{"formula": "LuH2Br", "sg": "R-3m", "xc": "r2SCAN+rVV10 shifted to the HSE06 gap", "static refractive index n(0)": 2.29, "high-frequency dielectric constant": 5.26, "refractive index at 589 nm": 2.44, "double refraction at long wavelengths": 0.145, "589 nm birefringence": 0.242, "photon energy at which the direct absorption coefficient reaches 1 μm⁻¹ [eV]": 2.74}
{"formula": "Cs2Ac2PuO6", "sg": "C2/m", "xc": "r2SCAN shifted to the HSE06 gap", "static refractive index n(0)": 1.80, "high-frequency dielectric constant": 3.25, "refractive index at 589 nm": 1.83, "double refraction at long wavelengths": 0.096, "589 nm birefringence": 0.105, "Abbe number (νd)": 38}
{"formula": "Cs3Mg2Cl7", "sg": "I4/mmm", "xc": "r2SCAN+rVV10 shifted to the HSE06 gap", "static refractive index n(0)": 1.69, "high-frequency dielectric constant": 2.86, "refractive index at 589 nm": 1.71, "double refraction at long wavelengths": 0.002, "589 nm birefringence": 0.002, "Abbe number (νd)": 50}
{"formula": "Tl3BiPu2Se6", "sg": "C2/m", "xc": "r2SCAN+rVV10 shifted to the HSE06 gap", "static refractive index n(0)": 3.03, "high-frequency dielectric constant": 9.16, "refractive index at 589 nm": 3.51, "double refraction at long wavelengths": 0.044, "589 nm birefringence": 0.176, "photon energy at which the direct absorption coefficient reaches 1 μm⁻¹ [eV]": 1.56}
{"formula": "PdV3O9", "sg": "C2/c", "xc": "r2SCAN shifted to the HSE06 gap", "static refractive index n(0)": 2.33, "high-frequency dielectric constant": 5.43, "refractive index at 589 nm": 2.86, "double refraction at long wavelengths": 0.191, "589 nm birefringence": 0.665, "photon energy at which the direct absorption coefficient reaches 1 μm⁻¹ [eV]": 1.72}
{"formula": "MnFe2(PO4)3", "sg": "C2/c", "xc": "r2SCAN+U shifted to the HSE06 gap", "static refractive index n(0)": 1.90, "high-frequency dielectric constant": 3.60, "refractive index at 589 nm": 2.07, "double refraction at long wavelengths": 0.195, "589 nm birefringence": 0.356, "photon energy at which the direct absorption coefficient reaches 1 μm⁻¹ [eV]": 2.32}
{"formula": "RbVSe2", "sg": "Fddd", "xc": "r2SCAN+rVV10 shifted to the HSE06 gap", "static refractive index n(0)": 2.36, "high-frequency dielectric constant": 5.58, "refractive index at 589 nm": 2.23, "double refraction at long wavelengths": 0.684, "589 nm birefringence": 0.090, "photon energy at which the direct absorption coefficient reaches 1 μm⁻¹ [eV]": 1.87}
{"formula": "CdMn5Br12", "sg": "C2/m", "xc": "r2SCAN+U+rVV10 shifted to the HSE06 gap", "static refractive index n(0)": 1.96, "high-frequency dielectric constant": 3.83, "refractive index at 589 nm": 2.00, "double refraction at long wavelengths": 0.043, "589 nm birefringence": 0.048, "Abbe number (νd)": 29}
{"formula": "NbSbF10", "sg": "P-1", "xc": "r2SCAN+rVV10 shifted to the HSE06 gap", "static refractive index n(0)": 1.52, "high-frequency dielectric constant": 2.30, "refractive index at 589 nm": 1.53, "double refraction at long wavelengths": 0.048, "589 nm birefringence": 0.051, "Abbe number (νd)": 64}
{"formula": "Rb2Zn(SeO3)2", "sg": "R-3m", "xc": "r2SCAN shifted to the HSE06 gap", "static refractive index n(0)": 1.79, "high-frequency dielectric constant": 3.19, "refractive index at 589 nm": 1.81, "double refraction at long wavelengths": 0.144, "589 nm birefringence": 0.155, "Abbe number (νd)": 44}
{"formula": "Na2ZnSn2S6", "sg": "Fdd2", "xc": "r2SCAN+rVV10 shifted to the HSE06 gap", "static refractive index n(0)": 2.19, "high-frequency dielectric constant": 4.80, "refractive index at 589 nm": 2.31, "double refraction at long wavelengths": 0.027, "589 nm birefringence": 0.039, "Abbe number (νd)": 12}
{"formula": "copper magnesium tin sulfide", "sg": "I-42m", "xc": "r2SCAN shifted to the HSE06 gap", "static refractive index n(0)": 2.60, "high-frequency dielectric constant": 6.76, "refractive index at 589 nm": 2.85, "double refraction at long wavelengths": 0.124, "589 nm birefringence": 0.226, "photon energy at which the direct absorption coefficient reaches 1 μm⁻¹ [eV]": 1.51}
{"formula": "Ca2Cr3O8", "sg": "P-1", "xc": "r2SCAN+U shifted to the HSE06 gap", "static refractive index n(0)": 2.27, "high-frequency dielectric constant": 5.16, "refractive index at 589 nm": 2.66, "double refraction at long wavelengths": 0.423, "589 nm birefringence": 1.000, "photon energy at which the direct absorption coefficient reaches 1 μm⁻¹ [eV]": 2.12}
{"formula": "RaAu2O4", "sg": "I41/a", "xc": "r2SCAN shifted to the HSE06 gap", "static refractive index n(0)": 2.32, "high-frequency dielectric constant": 5.39, "refractive index at 589 nm": 2.43, "double refraction at long wavelengths": 0.230, "589 nm birefringence": 0.273, "Abbe number (νd)": 15}
{"formula": "BaPb2Te3", "sg": "Immm", "xc": "r2SCAN+rVV10 shifted to the HSE06 gap", "static refractive index n(0)": 3.50, "high-frequency dielectric constant": 12.2, "refractive index at 589 nm": 5.17, "double refraction at long wavelengths": 0.272, "589 nm birefringence": 1.623, "photon energy at which the direct absorption coefficient reaches 1 μm⁻¹ [eV]": 1.97}
{"formula": "C13H23N3O3", "sg": "P1", "xc": "r2SCAN+rVV10 shifted to the HSE06 gap", "static refractive index n(0)": 1.60, "high-frequency dielectric constant": 2.55, "refractive index at 589 nm": 1.61, "double refraction at long wavelengths": 0.043, "589 nm birefringence": 0.047, "Abbe number (νd)": 55}
{"formula": "Tl3Sr2USe6", "sg": "C2/m", "xc": "r2SCAN+rVV10 shifted to the HSE06 gap", "static refractive index n(0)": 2.66, "high-frequency dielectric constant": 7.08, "refractive index at 589 nm": 3.14, "double refraction at long wavelengths": 0.139, "589 nm birefringence": 0.244, "photon energy at which the direct absorption coefficient reaches 1 μm⁻¹ [eV]": 1.97}
{"formula": "Na3Ce2PrS6", "sg": "C2/m", "xc": "r2SCAN shifted to the HSE06 gap", "static refractive index n(0)": 2.07, "high-frequency dielectric constant": 4.29, "refractive index at 589 nm": 2.14, "double refraction at long wavelengths": 0.113, "589 nm birefringence": 0.134, "Abbe number (νd)": 20}
{"formula": "CsOH·2H2O", "sg": "Pca2_1", "xc": "r2SCAN shifted to the HSE06 gap", "static refractive index n(0)": 1.53, "high-frequency dielectric constant": 2.36, "refractive index at 589 nm": 1.55, "double refraction at long wavelengths": 0.009, "589 nm birefringence": 0.009, "Abbe number (νd)": 69}
{"formula": "RbPuCl6", "sg": "P-31c", "xc": "r2SCAN+rVV10 shifted to the HSE06 gap", "static refractive index n(0)": 1.86, "high-frequency dielectric constant": 3.45, "refractive index at 589 nm": 1.97, "double refraction at long wavelengths": 0.020, "589 nm birefringence": 0.028, "photon energy at which the direct absorption coefficient reaches 1 μm⁻¹ [eV]": 2.70}
{"formula": "Na2Ca3CeSe6", "sg": "C2/m", "xc": "r2SCAN+rVV10 shifted to the HSE06 gap", "static refractive index n(0)": 2.39, "high-frequency dielectric constant": 5.70, "refractive index at 589 nm": 2.78, "double refraction at long wavelengths": 0.083, "589 nm birefringence": 0.178, "photon energy at which the direct absorption coefficient reaches 1 μm⁻¹ [eV]": 2.22}
{"formula": "PaOTeBr", "sg": "R3m", "xc": "r2SCAN+rVV10 shifted to the HSE06 gap", "static refractive index n(0)": 3.32, "high-frequency dielectric constant": 11.0, "refractive index at 589 nm": 3.42, "double refraction at long wavelengths": 0.379, "589 nm birefringence": 0.506, "photon energy at which the direct absorption coefficient reaches 1 μm⁻¹ [eV]": 0.90}
{"formula": "FrCu3O2", "sg": "P-3m1", "xc": "r2SCAN shifted to the HSE06 gap", "static refractive index n(0)": 2.05, "high-frequency dielectric constant": 4.21, "refractive index at 589 nm": 2.19, "double refraction at long wavelengths": 0.295, "589 nm birefringence": 0.414, "photon energy at which the direct absorption coefficient reaches 1 μm⁻¹ [eV]": 2.75}
{"formula": "Rb3KF6", "sg": "C2/m", "xc": "r2SCAN shifted to the HSE06 gap", "static refractive index n(0)": 1.43, "high-frequency dielectric constant": 2.05, "refractive index at 589 nm": 1.46, "double refraction at long wavelengths": 0.236, "589 nm birefringence": 0.283, "Abbe number (νd)": 21}
{"formula": "CeThS4", "sg": "P4/mmm", "xc": "r2SCAN shifted to the HSE06 gap", "static refractive index n(0)": 2.93, "high-frequency dielectric constant": 8.57, "refractive index at 589 nm": 4.26, "double refraction at long wavelengths": 0.011, "589 nm birefringence": 0.036, "photon energy at which the direct absorption coefficient reaches 1 μm⁻¹ [eV]": 2.03}
{"formula": "Ba3Sc2O5S", "sg": "P4/mmm", "xc": "r2SCAN shifted to the HSE06 gap", "static refractive index n(0)": 2.07, "high-frequency dielectric constant": 4.30, "refractive index at 589 nm": 2.13, "double refraction at long wavelengths": 0.028, "589 nm birefringence": 0.036, "Abbe number (νd)": 26}
{"formula": "Li3Sc3SiS8", "sg": "R-3m", "xc": "r2SCAN shifted to the HSE06 gap", "static refractive index n(0)": 2.48, "high-frequency dielectric constant": 6.16, "refractive index at 589 nm": 2.64, "double refraction at long wavelengths": 0.213, "589 nm birefringence": 0.285, "photon energy at which the direct absorption coefficient reaches 1 μm⁻¹ [eV]": 2.78}
{"formula": "LiPb2SbTe4", "sg": "P2/m", "xc": "r2SCAN+rVV10 shifted to the HSE06 gap", "static refractive index n(0)": 5.84, "high-frequency dielectric constant": 34.1, "refractive index at 589 nm": 3.63, "double refraction at long wavelengths": 0.284, "589 nm birefringence": 0.142, "photon energy at which the direct absorption coefficient reaches 1 μm⁻¹ [eV]": 0.48}
{"formula": "hemimorphite (Zn4Si2O7(OH)2·H2O)", "xc": "r2SCAN shifted to the HSE06 gap", "static refractive index n(0)": 1.59, "high-frequency dielectric constant": 2.53, "refractive index at 589 nm": 1.60, "double refraction at long wavelengths": 0.024, "589 nm birefringence": 0.024, "Abbe number (νd)": 59, "lab value": "refractive index = 1.62 (hemimorphite, at 589 nm, mean index), size of the birefringence = 0.022 (hemimorphite, single crystal, n_gamma minus n_alpha, natural mineral)"}
{"formula": "Ho3ONSe2", "sg": "C2/m", "xc": "r2SCAN shifted to the HSE06 gap", "static refractive index n(0)": 2.43, "high-frequency dielectric constant": 5.89, "refractive index at 589 nm": 2.56, "double refraction at long wavelengths": 0.066, "589 nm birefringence": 0.092, "Abbe number (νd)": 14}
{"formula": "ilmenite-type lithium tantalate", "xc": "r2SCAN shifted to the HSE06 gap", "static refractive index n(0)": 1.97, "high-frequency dielectric constant": 3.90, "refractive index at 589 nm": 2.01, "double refraction at long wavelengths": 0.174, "589 nm birefringence": 0.188, "Abbe number (νd)": 39, "lab value": "LiTaO3 (R3c): refractive index = 2.18 (single crystal, at 633 nm, listed as n0), electronic permittivity = 4.5 (single crystal, in the basal plane, 300 K, infrared reflectivity fit), size of the birefringence = 0.006 (single crystal, at 589 nm)"}
{"formula": "CaGa2Te4", "sg": "I-4", "xc": "r2SCAN+rVV10 shifted to the HSE06 gap", "static refractive index n(0)": 2.76, "high-frequency dielectric constant": 7.64, "refractive index at 589 nm": 3.10, "double refraction at long wavelengths": 0.243, "589 nm birefringence": 0.286, "photon energy at which the direct absorption coefficient reaches 1 μm⁻¹ [eV]": 2.57}